Calculated properties

a shorted capacitor of polar (Pca21) Hf0.5Zr0.5O2 (001) between Ti-ended TiN(111) electrodes, 8 cation planes thick, ordered alloy, rock-salt TiN strained to fit the film, abrupt single-domain model, polarization counted from cubic fluorite, with 1/6 O added for each outermost cation at its top interface, at the bottom electrode / PBEsol with a finer k-mesh on r²SCAN+rVV10 geometries (remark: the same calculation in r2SCAN+rVV10 missed its lab check; sensitive to spin; includes any change in the interface's bonding) / n-type Schottky barrier for P away from the electrode relative to P toward it 0.46 eV
Hf/o-HfO₂/Hf stack in short circuit ((001)-oriented Pca2_1 film, (0001)-oriented metal), film thickness: 8 cation planes, electrodes: hcp Hf strained to the film, interfaces: abrupt, single domain, P reference: cubic fluorite / TASK on r²SCAN+rVV10 geometries (remark: the same calculation in r2SCAN+rVV10 missed its lab check; the electrode is strained by up to 5.6%; includes any change in the interface's bonding) / n-type Schottky barrier for P away from the electrode relative to P toward it -0.64 eV
a shorted capacitor of wurtzite Al0.86B0.14N (0001) between V-ended VN(111) electrodes, 8 cation planes thick, ordered alloy with zigzag chains of the rarer cation, rock-salt VN strained to fit the film, single domain / r²SCAN+rVV10 (remark: this method missed its lab check; an interface reacted; sensitive to spin; includes any change in the interface's bonding) / n-type Schottky barrier for P away from the electrode relative to P toward it -0.28 eV / screening length λ_eff -0.009 Å
shorted capacitor of wurtzite AlN (0001) on Pt(111) and under Ti-ended TiN(111), 8 cation planes thick, fcc Pt and rock-salt TiN strained to fit the film, abrupt single-domain model, at the top electrode / LDA on r²SCAN+rVV10 geometries (remark: the same calculation in r2SCAN+rVV10 missed its lab check; an electrode reconstructed; includes any change in the interface's bonding) / n-type Schottky barrier for P away from the electrode relative to P toward it -0.29 eV
a shorted capacitor of polar (Pca21) HfO2 (111) between Ru(0001) electrodes, 8 cation planes thick, hcp Ru strained to fit the film, abrupt single-domain model, polarization counted from cubic fluorite / PBEsol with a finer k-mesh on r²SCAN+rVV10 geometries (remark: the same calculation in r2SCAN+rVV10 missed its lab check; includes any change in the interface's bonding) / n-type Schottky barrier for P away from the electrode relative to P toward it -0.22 eV
Mo(110)/wz-Al₀.₆₇Sc₀.₃₃N(0001)/Mo(110) heterostructure under short-circuit conditions, 8 cation planes thick, ordered alloy with zigzag chains of the rarer cation, bcc Mo strained to fit the film, abrupt single-domain model, with Al in place of all the outermost cations at its top interface, at the top electrode / PBEsol with a finer k-mesh on r²SCAN+rVV10 geometries (remark: the same calculation in r2SCAN+rVV10 missed its lab check; includes any change in the interface's bonding) / n-type Schottky barrier for P away from the electrode relative to P toward it -0.34 eV
W(110)/wz-Al₀.₇₅Y₀.₂₅N(0001)/W(110) heterostructure under short-circuit conditions, film 8 cation planes thick with zigzag-chain ordering of the minority cation, bcc W electrode strained to the film's in-plane lattice, monodomain / r²SCAN+rVV10 (remark: this method missed its lab check; the electrode is strained by up to 5.4%; an interface reacted; includes any change in the interface's bonding) / n-type Schottky barrier for P away from the electrode relative to P toward it -0.85 eV / screening length λ_eff -0.031 Å
short-circuited LaNiO₃(001)/HfO₂(001)/LaNiO₃(001) capacitor with a polar Pca2_1 film and NiO₂-terminated electrodes, thickness 8 cation planes, electrode cubic perovskite LaNiO₃ matched to the film lattice, ideal abrupt monodomain model, polarization measured from the cubic fluorite reference / LDA on r²SCAN+rVV10 geometries (remark: the same calculation in r2SCAN+rVV10 missed its lab check; the electrode is strained by up to 6.6%; an electrode reconstructed; sensitive to spin; a band edge is near the Fermi level in r2SCAN+rVV10, so carriers may spill into the film; includes any change in the interface's bonding) / n-type Schottky barrier for P away from the electrode relative to P toward it 0.00 eV
shorted capacitor of wurtzite Al0.67Sc0.33N (0001) on Pt(111) and under Nb-ended NbN(111), 8 cation planes thick, ordered alloy with zigzag chains of the rarer cation, fcc Pt and rock-salt NbN strained to fit the film, abrupt single-domain model, at the top electrode / r²SCAN+rVV10 (remark: this method missed its lab check; the top electrode is strained by up to 5.0%; a band edge is near the Fermi level in r2SCAN+rVV10, so carriers may spill into the film; includes any change in the interface's bonding) / n-type Schottky barrier for P away from the electrode relative to P toward it 0.99 eV / screening length λ_eff 0.043 Å
Mo/o-Hf₀.₅Zr₀.₅O₂/Mo stack in short circuit ((001)-oriented Pca2_1 film, (110)-oriented metal), 8 cation planes thick, ordered alloy, bcc Mo strained to fit the film, abrupt single-domain model, polarization counted from cubic fluorite, with 1/2 O added for each outermost cation at its top interface, at the top electrode / PBEsol with a finer k-mesh on r²SCAN+rVV10 geometries (remark: the same calculation in r2SCAN+rVV10 missed its lab check; includes any change in the interface's bonding) / n-type Schottky barrier for P away from the electrode relative to P toward it -0.20 eV
orthorhombic (Pca2_1) Hf₀.₅Zr₀.₅O₂(001) ferroelectric capacitor with O-terminated RuO₂(100) electrodes at zero bias, 8 cation planes thick, ordered alloy, rutile RuO2 strained to fit the film, abrupt single-domain model, polarization counted from cubic fluorite, with 1/2 O removed and 1/2 F added for each outermost cation at its top interface, at the bottom electrode / PBEsol with a finer k-mesh on r²SCAN+rVV10 geometries (remark: the same calculation in r2SCAN+rVV10 missed its lab check; an electrode reconstructed; sensitive to spin; includes any change in the interface's bonding) / n-type Schottky barrier for P away from the electrode relative to P toward it 1.45 eV
a shorted capacitor of polar (Pca21) Hf0.5Zr0.5O2 (001) between Zr-ended ZrB2(0001) electrodes, 8 cation planes thick, ordered alloy, AlB2-type ZrB2 strained to fit the film, abrupt single-domain model, polarization counted from cubic fluorite / PBEsol on r²SCAN+rVV10 geometries (remark: the same calculation in r2SCAN+rVV10 missed its lab check; includes any change in the interface's bonding) / n-type Schottky barrier for P away from the electrode relative to P toward it 0.64 eV
t-PbZr₀.₅Ti₀.₅O₃(001) (space group P4mm) between TiN(001) electrodes in short circuit, 17 cation planes thick, ending in (Zr,Ti)O2, ordered alloy, rock-salt TiN strained to fit the film, abrupt single-domain model / TASK on r²SCAN+rVV10 geometries (remark: the same calculation in r2SCAN+rVV10 missed its lab check; the electrode is strained by up to 5.5%; carriers spilled into the film in r2SCAN+rVV10, so barriers and fields reflect a pinned band edge, not the interface; includes any change in the interface's bonding) / n-type Schottky barrier for P away from the electrode relative to P toward it 0.68 eV
MFM capacitor at 0 V (ferroelectric: Pca21 Hf₀.₅Zr₀.₅O₂ (111), both electrodes: Pt (111)), 6 cation planes thick, ordered alloy, fcc Pt strained to fit the film, abrupt single-domain model, polarization counted from cubic fluorite, with Nb in place of all the outermost cations and 1/2 O added for each outermost cation at its top interface, at the bottom electrode / PBEsol with a finer k-mesh on r²SCAN+rVV10 geometries (remark: the same calculation in r2SCAN+rVV10 missed its lab check; an electrode reconstructed; rough, as the potential in the film isn't linear; includes any change in the interface's bonding) / n-type Schottky barrier for P away from the electrode relative to P toward it 0.06 eV
MFM capacitor at 0 V (ferroelectric: Pca21 Hf₀.₅Zr₀.₅O₂ (111), both electrodes: Ir (111)), 6 cation planes thick, ordered alloy, fcc Ir strained to fit the film, abrupt single-domain model, polarization counted from cubic fluorite, with 1/2 N added for each outermost cation at its top interface, at the bottom electrode / RPBE on r²SCAN+rVV10 geometries (remark: the same calculation in r2SCAN+rVV10 missed its lab check; includes any change in the interface's bonding) / n-type Schottky barrier for P away from the electrode relative to P toward it -0.16 eV
short-circuited RuAl(110)/Hf₀.₅Zr₀.₅O₂(001)/RuAl(110) capacitor with a ferroelectric Pca2_1 film, 8 cation planes thick, ordered alloy, CsCl-type RuAl strained to fit the film, abrupt single-domain model, polarization counted from cubic fluorite, with 1/2 O removed and 1/2 N added for each outermost cation at its top interface, at the top electrode / RPBE on r²SCAN+rVV10 geometries (remark: the same calculation in r2SCAN+rVV10 missed its lab check; includes any change in the interface's bonding) / n-type Schottky barrier for P away from the electrode relative to P toward it -0.03 eV